Au3In4Sn2 (I-4m2)
functional: r2SCAN+SOC
remark: doubtful
density of states within about 0.2 eV of the Fermi energy: 0.288 states/eV per atom

Ni2SrSi2N (I4/mmm)
functional: vdW-DF2
density of states within about 0.2 eV of the Fermi energy: 0.337 states/eV per atom

Sn3RhCa3 (110) (C2/m), film thickness 8.4 Å
functional: r2SCAN
density of states within about 0.2 eV of the Fermi energy: 0.397 states/eV per atom

Ga3NAsSb (Imm2), (100) surface, 11.2 Å film
functional: PBEsol
density of states within about 0.2 eV of the Fermi energy: 0.132 states/eV per atom

Sn2RuLa5, thin (010)-oriented layer, roughly 12 angstroms thick, using the ordered phase's crystallographic axes, outermost lanthanum atoms replaced by lutetium
functional: HSE06
density of states within about 0.2 eV of the Fermi energy: 0.832 states/eV per atom

PdPtFeV (I-4m2)
functional: PBEsol
remark: doubtful
density of states within about 0.2 eV of the Fermi energy: 0.910 states/eV per atom
mean Fermi velocity ⟨v_F⟩: 2.750 10⁵ m/s
degree of spin polarisation around E_F: -60.33 %
Voigt–Reuss–Hill shear modulus: 95.30 GPa
Hill-averaged Young's modulus: 249.4 GPa
stiffness matrix element C11: 282.7 GPa

Sn3Ni (0001) (P63/m), film thickness 5.9 Å
functional: PBEsol
remark: doubtful
density of states within about 0.2 eV of the Fermi energy: 0.585 states/eV per atom

Zr6SiSb2 (10-10) (P-62m), film thickness 6.5 Å
functional: PBEsol
density of states within about 0.2 eV of the Fermi energy: 1.023 states/eV per atom

SrZn2, (10-11) film, about 14 Å thick, with Ba for the outermost Sr
functional: r2SCAN
density of states within about 0.2 eV of the Fermi energy: 0.817 states/eV per atom

Fe2Ir3Zn (P4/mmm), (110) surface, 3.8 Å film
functional: HSE06
density of states within about 0.2 eV of the Fermi energy: 0.464 states/eV per atom
degree of spin polarisation around E_F: -6.77 %
largest local magnetic moment (spin contribution): 3.569 μ_B

Cu2YSi2, thin (100)-oriented layer, film thickness ~8 Å
functional: LDA
density of states within about 0.2 eV of the Fermi energy: 0.450 states/eV per atom

Mg3Y3Pt2Al (P-62m), (10-10) surface, 19.3 Å film
functional: PBEsol
remark: doubtful
density of states within about 0.2 eV of the Fermi energy: 0.749 states/eV per atom

VSn, (10-11) film, about 8 Å thick
functional: PBEsol
density of states within about 0.2 eV of the Fermi energy: 0.897 states/eV per atom

MgSrGe3 (001) (Cmcm), film thickness 6.1 Å
functional: PBEsol
remark: doubtful
density of states within about 0.2 eV of the Fermi energy: 0.440 states/eV per atom

TiHf2Se4Te2 (Cm)
functional: rev-vdW-DF2
density of states within about 0.2 eV of the Fermi energy: 0.264 states/eV per atom

PdNb, thin (101)-oriented layer, ~9 Å thick ({111} of the parent cubic lattice), outermost Nb replaced by Mn
functional: PBEsol
density of states within about 0.2 eV of the Fermi energy: 0.943 states/eV per atom
degree of spin polarisation around E_F: -25.05 %
largest local magnetic moment (spin contribution): 3.861 μ_B

LaCoPO (lanthanum cobalt oxyphosphide) (P4/nmm), (100) surface plane, film thickness 5.8 Å
functional: PBEsol
density of states within about 0.2 eV of the Fermi energy: 0.330 states/eV per atom
largest local magnetic moment (spin contribution): 0.000 μ_B

hexagonal close-packed aluminum (10-11), film thickness 6.5 Å
functional: r2SCAN
density of states within about 0.2 eV of the Fermi energy: 0.412 states/eV per atom

Pd5V (010) (Cmmm), film thickness 11.4 Å
functional: PBEsol
density of states within about 0.2 eV of the Fermi energy: 1.016 states/eV per atom
degree of spin polarisation around E_F: 29.42 %
largest local magnetic moment (spin contribution): 0.418 μ_B

Ir4In2EuGe4 (001) (I-42m), film thickness 8.7 Å
functional: PBEsol
density of states within about 0.2 eV of the Fermi energy: 0.992 states/eV per atom
degree of spin polarisation around E_F: 47.50 %
largest local magnetic moment (spin contribution): 6.745 μ_B

Al2Ni (Immm)
functional: HSE06
density of states within about 0.2 eV of the Fermi energy: 0.205 states/eV per atom
mean Fermi velocity ⟨v_F⟩: 9.720 10⁵ m/s

HfSc5N6 (010) (C2/m), film thickness 14.2 Å
functional: HSE06
density of states within about 0.2 eV of the Fermi energy: 0.163 states/eV per atom

Bi2In3Ca (001) (C2/c), film thickness 13.2 Å
functional: HISS
density of states within about 0.2 eV of the Fermi energy: 0.250 states/eV per atom

Sn6Cu3Co (001) (P21/c), film thickness 13.7 Å
functional: HSE06
density of states within about 0.2 eV of the Fermi energy: 0.350 states/eV per atom